Computed values

PBE gives SiSn (space group P63mc) (remark: doubtful: the gap is so narrow that the bands may be crossed or inverted) a computed minimum direct band gap of 0.118 eV.
PBEsol0 predicts that PbSiC2 (space group P63mc) (on the lattice of SnSiC2) has a computed minimum direct band gap of 3.728 eV.